DFT results

r2SCAN meta-GGA run on cubic BeCd3S4 [P-43m] (remark: without LO-TO splitting) finished: highest optical phonon frequency at Γ = 454 1/cm
r²SCAN + SOC run on cubic HoBa2SbO6 [Fm-3m], electrons in the conduction band finished: peak relaxation-time-normalized power factor at 300 K = 6.6 ×10¹⁰ W/(m K² s), peak relaxation-time-normalized power factor at 600 K = 23 ×10¹⁰ W/(m K² s), peak relaxation-time-normalized power factor at 900 K = 43 ×10¹⁰ W/(m K² s)
r²SCAN+U and HSE06 run on monoclinic NiMgGe2O6 [C2/c] finished: optical permittivity ε_opt = 3.40, ionic dielectric constant = 4.62, refractive index n = 1.84, optical anisotropy Δn = 0.039, below-bandgap Fresnel reflectance = 0.088, αel = 11.5 Å³ per formula unit
r²SCAN + SOC run on LaRh3Si2 [P6/mmm] (remark: The undoped crystal's own electrons and holes change the coefficient by 10 μV/K or more up to 10²¹ per cm³ at 300 K, up to 10²¹ at 600 K and up to 10²¹ at 900 K, and the second set's often at heavier doping and lower temperature too. Those values, of which some even have their sign reversed, hang on the overlap, and on giving electrons and holes the same relaxation time) finished: undoped electrical conductivity over relaxation time along the a axis at 300 K = 160 ×10¹⁸ per Ω m s, undoped electrical conductivity over relaxation time along the a axis at 600 K = 160 ×10¹⁸ per Ω m s, undoped electrical conductivity over relaxation time along the a axis at 900 K = 160 ×10¹⁸ per Ω m s, conductivity-to-relaxation-time ratio (undoped, c direction, 300 K) = 1100 ×10¹⁸ per Ω m s, conductivity-to-relaxation-time ratio (undoped, c direction, 600 K) = 1100 ×10¹⁸ per Ω m s, conductivity-to-relaxation-time ratio (undoped, c direction, 900 K) = 1100 ×10¹⁸ per Ω m s
r2SCAN meta-GGA run on CaC2-type lanthanum dicarbide finished: ωp = 5.7 eV, ⟨v_F²⟩^(1/2) = 0.81 ×10⁶ m/s, logarithmic average phonon frequency ω_log = 21 meV, ħω̄_2 = 43 meV, λ⟨ω²⟩ = 900 meV², median phonon energy weighted by α²F(ω)/ω = 14 meV
r²SCAN+rVV10 and r²SCAN run on tetragonal BiCaSr2N [P4/mmm] finished: band center of the strongest IR absorption = 277 1/cm, infrared intensity IIR of the strongest IR-active phonon = 3095 km/mol, sum of infrared (IR) band intensities = 5032 km/mol, highest polar longitudinal optical phonon frequency = 370 1/cm
r2SCAN meta-GGA run on trigonal lithium hexafluorohafnate (Li2HfF6) [P-31m] finished: heat of formation = -3.71 eV atom⁻¹
r²SCAN+U+rVV10 and HSE06 run on triclinic Cr2ZnF12 [P-1] finished: highest polar longitudinal optical phonon frequency = 807 1/cm